## HF-adsorbed anatase TiO₂(101) (3.4 HF/nm², initially bare), 1.16 nm² cell
HSE06//r2SCAN+rVV10 results
remark: a rebuilt layer, which a real surface needn't reach
change in vacuum level on surface modification, aligned to the potential in the slab interior: 0.21 eV

## Si(110):H (one H per top Si atom) after 4.8 nm⁻² of the H is displaced by Cl, 1.25 nm² cell
r2SCAN+rVV10 results
remark: this method missed its lab check on level shifts
change in vacuum level on surface modification, aligned to the potential in the slab interior: 0.81 eV

## initially clean MgO(100) with 5.7 nm⁻² of O replaced, each by 2 Cl, 1.41 nm² cell
RPBE//r2SCAN+rVV10 results
remark: a rebuilt layer, which a real surface needn't reach
change in vacuum level on surface modification, aligned to the potential in the slab interior: 1.89 eV

## reorganized amorphous InGaZnO₄ surface with OH termination after HCl adsorption to a coverage of 3.4 nm⁻², 1.16 nm² cell
r2SCAN+rVV10 results
remark: a rebuilt layer, which a real surface needn't reach; one patch of a glass that a learned potential made
change in vacuum level on surface modification, aligned to the potential in the slab interior: 1.26 eV

## siloxane-bridged α-quartz SiO₂(0001) with 1.4 HCl/nm² adsorbed on the bare surface, 1.44 nm² cell
HSE06//r2SCAN+rVV10 results
remark: a rebuilt layer, which a real surface needn't reach
change in vacuum level on surface modification, aligned to the potential in the slab interior: -0.23 eV

## initially bare bixbyite In₂O₃(111) surface at an adsorbed HF coverage of 6.8 nm⁻², 1.78 nm² cell
r2SCAN+rVV10 results
remark: a rebuilt layer, which a real surface needn't reach
change in vacuum level on surface modification, aligned to the potential in the slab interior: 0.04 eV

## initially clean m-HfO₂(001) with 0.9 HCl/nm² adsorbed (rearranged structure), 1.05 nm² cell
RPBE//r2SCAN+rVV10 results
change in vacuum level on surface modification, aligned to the potential in the slab interior: -0.27 eV

## (0001)-oriented α-phase Al₂O₃ (initially adsorbate-free) with 2 Cl substituted per O removed, at 5.1 O removed per nm², 1.37 nm² cell
RPBE//r2SCAN+rVV10 results
remark: a rebuilt layer, which a real surface needn't reach
change in vacuum level on surface modification, aligned to the potential in the slab interior: 3.19 eV

## F-adsorbed AlN(101̄0) (θ = 6.5 F/nm², initially adsorbate-free surface), 0.93 nm² cell
r2SCAN+rVV10 results
remark: a rebuilt layer, which a real surface needn't reach
change in vacuum level on surface modification, aligned to the potential in the slab interior: 1.10 eV

## β-Si₃N₄(0001) terminated by 6.0 NH₂ and 6.0 NH per nm², after substitution of 6.0 NH₂ per nm² by Br, 1.50 nm² cell
r2SCAN+rVV10 results
change in vacuum level on surface modification, aligned to the potential in the slab interior: 2.24 eV

## otherwise clean (101̄0) surface of wurtzite ZnO at an adsorbed hydrogen coverage of 1.5 atoms nm⁻², 1.34 nm² cell
r2SCAN+rVV10 results
change in vacuum level on surface modification, aligned to the potential in the slab interior: 0.12 eV

## GaN(0001) surface with 3/4 ML NH₂ and 1/4 ML NH₃ atop Ga, after substitution of F for 2.9 NH₂ per nm², 1.05 nm² cell
rev-vdW-DF2//r2SCAN+rVV10 results
remark: the polar slab has an unscreened field
change in vacuum level on surface modification, aligned to the potential in the slab interior: 0.44 eV

## initially bare rutile SnO2(110), after adsorbing 3.1 HCl per nm², 1.29 nm² cell
r2SCAN+rVV10 results
remark: sensitive to the slab's thickness
change in vacuum level on surface modification, aligned to the potential in the slab interior: 0.01 eV

## restructured hexagonal La₂O₃(0001) surface, hydroxylated with OH groups, onto which 1.7 HCl per nm² have been adsorbed, 1.20 nm² cell
r2SCAN+rVV10 results
remark: a rebuilt layer, which a real surface needn't reach
change in vacuum level on surface modification, aligned to the potential in the slab interior: 1.06 eV

## 2D MoS₂ (one monolayer thick) after uptake of 5.7 H atoms per nm², 1.40 nm² cell
RPBE//r2SCAN+rVV10 results
remark: this coverage is unstable against its neighbours, or a lower structure was missed
change in vacuum level on surface modification, aligned to the potential in the slab interior: -0.36 eV

## Si₀.₅Ge₀.₅(100)-(2×1) with one H per dimer atom, after substituting Br for 3.3 H per nm², 1.23 nm² cell
r2SCAN+rVV10 results
remark: one random arrangement of the alloy; this method missed its lab check on level shifts
change in vacuum level on surface modification, aligned to the potential in the slab interior: 0.59 eV

## HF/m-ZrO₂(1̄11) at a coverage of 1.5 HF per nm², starting from the clean surface, 1.33 nm² cell
RPBE//r2SCAN+rVV10 results
change in vacuum level on surface modification, aligned to the potential in the slab interior: -0.19 eV